Formula  System  Theory  Remark  Infrared intensity per cell for polarization perpendicular to the surface [km/mol]
(101) surface of α-cristobalite SiO2 with 4.9 Q³ silanols/nm²  band of the Si-O stretch of OH bonded to Hf and Si (one mode per cell) at the reacting site before the step O-HfCl3* + H2 → O-HfHCl2* + HCl (earlier: HfCl4 binds at O-H and loses Cl as HCl), simulation cell of 1.6 nm²  HSE06-D3(BJ)  not checked against measurements; less sure, as it couples to atoms that were held  36